Simulation summary

ilmenite-type NbLiO3 (R-3)
functional: PBEsol
single-crystal elastic constant C44: 21.64 GPa
Voigt-Reuss-Hill Poisson ratio ν_VRH: 0.304
isotropic aggregate VP: 5.642 km/s
aggregate shear-wave velocity VS: 2.991 km/s
Debye temperature (elastic): 447.3 K
experimental value: NbLiO3 (R3c): Poisson's ratio = 0.25, longitudinal speed of sound = 6.57 km/s (acoustic velocity for backward Brillouin scattering), transverse speed of sound = 3.57 km/s, Debye temperature = 572.2 K (298 K, from elastic constants, Hill average from single-crystal elastic constants, ultrasonic pulse)